* WSTe, sheet: r2SCAN+D3(BJ) E_form -0.4 eV per atom
* ordered In0.5Al0.25Ga0.25P (P-4m2), 2:2 superlattice: HSE06@PBE calculated band gap 2.1 eV [experiment: In0.5Al0.25Ga0.25P (alloy, F-43m): band gap = 2.25 eV (disordered alloy, at direct-indirect crossover composition)]
* CuGaSeS (P-4), 2:2 superlattice: PET-OMAD-S (machine-learned potential) compression modulus 74 GPa
* Sb2Se3, sheet, two layers, turned 180°, Se over Se: optB88-vdW ionisation energy 5.6 eV
* ordered Sc0.25Al0.25In0.5N (P2/c), 2:2 superlattice: PBE mass per unit volume 6.439 g/cm3, average nearest-neighbor distance 2.175 Å, unit-cell edge length a 5.516 Å, unit-cell parameter b 6.414 Å, c-axis lattice parameter 5.519 Å, angle β between the conventional lattice vectors a and c 109.1 degrees
* HfSTe, two-dimensional structure, 180°-twisted bilayer, Te-on-S stacking: LDA (remark: doubtful) work function φ 5.2 eV
* ordered BeBr1.5Cl0.5 (Cm): r2SCAN+D3(BJ) E_form -1.4 eV per atom
* copper(I) iodide, two-dimensional structure: r2SCAN+D3(BJ) ionisation energy 5.0 eV
* TiPtSiGe (Pm), 1:1 superlattice: PBEsol V/N 16 Å³ per atom
* lanthanum yttrium scandium oxide LaYSc2O6 (P-3m1), 1:1 superlattice: PBE mass per unit volume 4.738 g/cm3, average nearest-neighbor distance 2.126 Å, unit-cell edge length a 3.677 Å, c-axis lattice parameter 12.39 Å, mean Y–neighbor distance (6 nearest neighbors) 2.330 Å, mean La–neighbor distance (6 nearest neighbors) 2.404 Å
* Fe-Mn-Pt-Pd compound Fe4MnPtPd2 (Pmmm), 1:1 superlattice: PBEsol (remark: doubtful) net magnetization 1.7 μB/atom
* magnesium telluride (Fm-3m): PBEsol E_form -0.9 eV per atom [experiment: MgTe (phase not stated): formation enthalpy = -50 kcal/mol (298 K)]
* vanadium disulfide, two-dimensional structure, 180°-twisted bilayer, S-on-V stacking: LDA (remark: doubtful) work function φ 6.3 eV
* tungsten rhenium molybdenum selenide W2ReMoSe8 (P-6m2), 2:2 superlattice: PBE electronic density of states near the Fermi level (within about 0.4 eV) 0.257 states/eV per atom, spin polarization near the Fermi level 13.23 %, max. atomic spin moment ms 0.298 Bohr magnetons
* titanium molybdenum ruthenium carbide TiMo2RuC2 (Imm2): PBEsol E_form -0.2 eV per atom
* sodium silver gold oxide NaAgAu2O2 (Cmme), 1:1 superlattice: PBEsol mass per unit volume 8.637 g/cm3, average nearest-neighbor distance 2.040 Å, unit-cell edge length a 6.635 Å, unit-cell parameter b 7.504 Å, c-axis lattice parameter 8.600 Å, mean Ag–neighbor distance (2 nearest neighbors) 2.107 Å